| Formula | Space group | Case | Method | Remark | Result |
|---|---|---|---|---|---|
| ZnPdRuY2 | Imm2, no. 44 | - | DFT (r2SCAN) | without LO-TO splitting | ω_max(Γ) 222 cm⁻¹ |
| GaPtNb | F-43m, no. 216 | +2% uniaxial deformation along [001] | MS-PBEl | - | E_strain 2.741 meV/atom; uniaxial stress (+ tensile, − compressive) 2.577 GPa |
| Ba4PBiO | I4mm | +1.5% shear strain between [100] and [001] | DFT (PBEsol) | without LO-TO splitting | ω_max(Γ) 290 cm⁻¹ |
| Na3KO2 | P-4m2, no. 115 | - | HLE16 | - | effective mass of electrons 0.52 m_e |